compound  space group  system  functional  remark  result  experiment
2H-BaNiO3  P6_3/mmc, #194  -  r²SCAN  -  theoretical widest gap near the Fermi level 1.588 eV; theoretical gap between filled and empty levels 1.588 eV  -
Fe3Al  I4/mmm, #139  -  HSE  doubtful: the cells may be in different spin or electronic states, so their differences needn't come from the stated change  density of states within about 0.4 eV of the Fermi level 0.412 states/eV per atom; spin polarisation near the Fermi level -40.49 %; largest spin moment on one atom 2.904 μB  Fe3Al (ordered bcc, Fm-3m): ordered moment = 2.14 μB (for Fe, Fe site with eight Fe neighbours)
Y8C3N  R-3m, #166  -  HSE12s  -  theoretical band gap 0.0 eV  -
YSeF  P6_3/mmc, #194  Bi atom occupying a Se lattice site, 1/18 substitution  optB88-vdW  -  net spin moment of the cell 1 μB; largest spin moment on one atom 0.466 μB  -
Na2TiGeO5  P4/nmm, #129  neutral vacancy on the O sublattice (1-fold site), 36-atom simulation cell, with respect to the elemental phases  SevenNet-0 (machine-learned potential)  -  formation energy 5.4 eV  -
Sc3SnO  Pm-3m  -  r²SCAN  -  density of states within about 0.4 eV of the Fermi level 0.932 states/eV per atom  -
Ag2ZnIn  I4/mmm, #139  -  GAM  -  density of states within about 0.2 eV of the Fermi level 0.284 states/eV per atom; mean Fermi velocity 11.25 10⁵ m/s  -
Sr2PdCuAs2  P-6m2, #187  -  r²SCAN  -  formation energy -1.0 eV/atom  -
In4Sb3Se  I-42m, #121  Ge atom occupying a Sb lattice site (site 2 of 2), 1/12 substitution  HSE  -  density of states within about 0.4 eV of the Fermi level 0.232 states/eV per atom  -
ZnAl2Se4  P-42m, #111  neutral vacancy on the Al sublattice, 56 atoms/cell  r²SCAN  -  mean outward shift of the defect site's first shell of neighbours -0.444 Å; largest shift of a host atom 0.840 Å  -
Y6As5Bi  C2/m, #12  -  PET-OMAD-S (machine-learned potential)  -  volume 25 Å³/atom  -
α-Cu3V2O8  P-1, #2  Bi atom occupying a vanadium lattice site, 1/4 substitution  r²SCAN+D3(BJ)  -  net spin moment of the cell 6 μB; largest spin moment on one atom 0.703 μB  -
UNi2As2  P4/nmm, #129  -  PBEsol+SOC  -  net magnetic moment 0.3 μB/atom  -
Zr5Ni2 (100) surface  C2/c, #15  film thickness 7.6 Å  HSE  -  theoretical band gap 0.0 eV  -
Y4Rh3Au  P4/mmm, #123  neutral vacancy on the Y sublattice (14-fold site), 32-atom simulation cell, with respect to the elemental phases  r²SCAN  -  formation energy 3.1 eV  -
Sn2InSbTe5  P2_1, #4  nanosheet, 2 ML  HSE  doubtful: differences from other cells or methods may come from unequal k-meshes, smearings or other settings  hole mass (harmonic mean over directions) 0.264 m_e  -
MgHf2Ni2 (100) surface  P4/mbm, #127  film thickness 3.6 Å  MACE-MPA-0 (machine-learned potential)  -  surface energy 1.7 J/m2  -
V3Ir  Fm-3m  -  HISS+SOC  -  theoretical band gap 0.0 eV  V3Ir (A15, Pm-3n): band gap = 0 eV (a metal, no gap)
Ag2TlAlS4  I-4, #82  -  GGA-PBEsol  -  shear modulus (Hill average) 17.10 GPa; Young's modulus (Hill average) 47.14 GPa; elastic constant C11 80.08 GPa; elastic constant C12 58.74 GPa; elastic constant C13 57.44 GPa; elastic constant C33 75.19 GPa  -
WMo3P6SbAs  Cm, #8  -  GGA-PBEsol  -  density of states within about 0.4 eV of the Fermi level 0.217 states/eV per atom; shear modulus (Hill average) 120.3 GPa; Young's modulus (Hill average) 294.6 GPa; highest zone-centre vibration of the computed cell 492.8 cm⁻¹; energy of mixing from WMo3P6As2 and WMo3P6Sb2 in the Cm structure 2.555 meV/atom; Poisson's ratio (Hill average) 0.224  -
La2CuO4  Cmce  Pb substituting for La, 1 in 8  GGA-PBEsol  -  substitution energy 6.0 eV  -
Pt5Al  Cmmm  -  HISS  -  density of states within about 0.4 eV of the Fermi level 0.508 states/eV per atom  -
In2AlAsSb2  Pm  neutral Al-on-As antisite (next to 2 Al and 2 In), 24-atom cell, from the pure elements  HSE  doubtful: it includes the strain energy of another functional's geometry  formation energy 2.6 eV  -
CaSn2  R-3m, #166  -  r²SCAN  -  volume 32 Å³/atom  -
InGeS3  C2/m  -  HSE06+D3(BJ)  -  mean electron effective mass 0.31 m_e  -
MoIrAl  Imma, #74  -  GAM  -  density of states within about 0.2 eV of the Fermi level 0.751 states/eV per atom  -
Ti2VO6  Pnnm  (001) surface, 12.4 Å film  HSE  -  ionization energy 5.8 eV  -
Ba4SbBr5 (110) surface  C2/m, #12  film thickness 19.0 Å  LDA  -  electron affinity 2.8 eV  -
Ni3Pt5Si8Ge8  I4/mmm  -  GGA-PBEsol  -  formation energy -0.4 eV/atom  -
Nb3S4  P6_3/m, #176  Sb atom occupying a Nb lattice site, 1/12 substitution  GGA-PBEsol  -  density of states within about 0.4 eV of the Fermi level 0.354 states/eV per atom  -
Au8In2Ge (001) surface  Immm, #71  film thickness 11.8 Å  LDA  -  work function 4.6 eV  -
CaPtH4  Immm  (001) surface, 10.2 Å film  TM  -  electron affinity 4.5 eV  -